First-principles data

H2O2(ads) → 2 OH(ads) on Ir(111) with 9.7 preadsorbed O atoms per nm², supercell area of 1.03 nm²
functional: r2SCAN+rVV10//rev-vdW-DF2
remark: the same calculation in rev-vdW-DF2 missed its lab check on clean surfaces' barriers; a structure isn't fully relaxed; the layer rearranges into a higher form than its reference, and a lower one may exist; the search may have missed a lower arrangement of the layer
change in transition-state energy from the clean surface, with both energies relative to the gas: 0.39 eV

hfac (hexafluoroacetylacetonate) H-loss step Rh(hfac)(CO)2* → Rh(CF3C(O)CC(CF3)O)(CO)2* + H* on Rh(211) precovered with 5.6 NH per nm², 1.78 nm² cell, hfac: hexafluoroacetylacetonate
functional: rev-vdW-DF2
remark: this method missed its lab check on clean surfaces' barriers; it binds differently on the clean surface
change in transition-state energy from the clean surface, with both energies relative to the gas: 1.22 eV

CH3OH(ad) → CH3O(ad) + H(ad) on Cp/Ru(0001) (Cp precoverage 1.9 × 10¹⁴ cm⁻²), supercell area of 1.59 nm²
functional: r2SCAN+rVV10//rev-vdW-DF2
remark: the same calculation in rev-vdW-DF2 missed its lab check on clean surfaces' barriers; the clean surface's cell may differ in width
change in transition-state energy from the clean surface, with both energies relative to the gas: -0.11 eV

dissociation of adsorbed Cp2MoH2 into adsorbed CpMoH2 and Cp on the Mo(110) surface bearing 6.8 O per square nanometre, supercell area of 1.75 nm²
functional: rev-vdW-DF2
remark: this method missed its lab check on clean surfaces' barriers; the clean surface was searched harder than the layer
change in transition-state energy from the clean surface, with both energies relative to the gas: 0.66 eV

the reaction Cu(P(CH3)3)(acac)* → Cu(CH3C(O)CHC(CH2)O)(P(CH3)3)* + H* on Al-terminated θ-CuAl2(001) precovered with 1.6 acac per nm², 1.83 nm² cell, acac: acetylacetonate
functional: RPBE//rev-vdW-DF2
remark: the surface itself rearranges
change in transition-state energy from the clean surface, with both energies relative to the gas: 0.72 eV